formula	symmetry	system	theory	remark	result
diplatinum silicide (Pt2Si)	Fm-3m	-	r2SCAN meta-GGA	-	lowest optical phonon at the zone centre (negative if imaginary) 162.3 cm⁻¹
CdCuGaS3	Cm	P1 order with 57% unlike pairs	AM05	doubtful: it includes the strain energy of another functional's geometry	energy of formation -0.54 eV/atom